NbTa2C3 [I4/mmm, no. 139] was studied in DFT-PBEsol, where its heat of formation equals -0.67 eV atom⁻¹.
Ta2HfC3 [Cmcm, no. 63] was studied in PET-OMat-S (machine-learned potential), where its heat of formation equals -0.79 eV atom⁻¹.
Within Stillinger-Weber (force field), Hg2SSe [P3m1, no. 156] (+1% uniaxial strain along [0001]) is found to have an atomic volume of 26.7 Å^3/atom.
A15 V3Ge was studied in WC, where its N(E) within ~0.2 eV of EF equals 1.470 states/eV per atom.
Within DFT-PBE, CuCrS2 [P-3m1] is found to have a total magnetic moment per atom of 0.75 μB per atom.
Hf2BiKO6 [Pmm2, no. 25] (at 2.5 GPa) was studied in DFT-PBEsol, where its atomic volume equals 13.8 Å^3/atom.
NaAuBr2 [R-3m] (at 2 GPa) was studied in DFT-PBEsol, where its electron band mass equals 0.23 m_0.
Within DFT-PBEsol, CaSr2O3 [P-3m1, no. 164] (+2.4% biaxial strain in the (0001) plane) is found to have an atomic volume of 16.3 Å^3/atom.
Cr2SeTe [Amm2, no. 38] was studied in DFT (r2SCAN), where its N(E) within ~0.4 eV of EF equals 0.565 states/eV per atom and its maximum site-projected spin moment equals 3.640 Bohr magnetons.
ZrO2 [P42/nmc] (at 2 GPa) was studied in DFT-PBE, where its static k value equals 70.7. In the lab, ZrO2 (tetragonal, P42/nmc) at ambient pressure shows a static permittivity of 26 (ceramic, 298 K, at 100 kHz).
Within DFT-PBEsol, SrCaTi2O6 [I-42m] (-3% biaxial strain in the (001) plane) is found to have a calculated band-gap energy of 2.37 eV.
Within DFT (r2SCAN), Ni2Pt2Co2RuMn [P4/mmm, no. 123] (-1.2% biaxial strain in the (001) plane) is found to have a total magnetic moment per atom of 1.33 μB per atom.
Within PBE0@PBE, a freestanding sheet of molybdenum diselenide (MoSe2) is found to have a CBM depth below vacuum of 3.03 eV.
B2NAs [P-4m2] (-1% biaxial strain in the (110) plane) was studied in MACE-MPA-0+D3(BJ) (machine-learned potential) (remark: doubtful: it relaxed to a cell whose proportions differ from the given one's by over 8%; without LO-TO splitting), where its highest-frequency Γ mode without LO–TO splitting equals 792 1/cm.
Within vdW-DF, Ge2As2Te5 [P-3m1, no. 164] (P-3m1 order with 29% unlike pairs) is found to have a calculated band-gap energy of 0.29 eV.
ZrNiO3 [R3c, no. 161] was studied in mBJ, where its total magnetic moment per atom equals 0.00 μB per atom.